Calculated properties

formula  functional  remark  result
C(C)CCHCHCH ring adsorbed on Ni/Si-terminated NiSi(111)  rev-vdW-DF2  the surface itself rearranges  minimum adsorbate–surface C–Si distance 1.85 Å; minimum adsorbate–surface C–Ni distance 2.07 Å; maximum C–C bond distance in the adsorbate 1.50 Å; largest C-H bond length inside the adsorbate 1.10 Å
Co(cyclo[C(CHCH3)CHCHCHCH])(EtCp) adsorbed on Si-terminated CoSi2(111)  rev-vdW-DF2  -  minimum adsorbate–surface C–Si distance 2.00 Å; maximum C–C bond distance in the adsorbate 1.53 Å; largest Co-C bond length inside the adsorbate 2.09 Å
cyclic CH2CH2CH2CH2CH2CH adsorbed on the Si-terminated (10-11) surface of hexagonal MoSi2  rev-vdW-DF2  -  minimum adsorbate–surface C–Si distance 1.94 Å; maximum C–C bond distance in the adsorbate 1.54 Å
CH3CH2CHC–TiSi2(131) adsorption system (Strukturbericht C54 substrate, Si/Ti termination, Miller indices in the a < b < c setting)  rev-vdW-DF2  -  minimum adsorbate–surface C–Si distance 1.90 Å; minimum adsorbate–surface C–Ti distance 2.23 Å; minimum adsorbate–surface H–Ti distance 2.14 Å; maximum C–C bond distance in the adsorbate 1.54 Å
cyclo[CCCHCHCHCH] adsorbed on the Si-terminated (112) surface of tetragonal WSi2  rev-vdW-DF2  -  minimum adsorbate–surface C–Si distance 1.89 Å; maximum C–C bond distance in the adsorbate 1.41 Å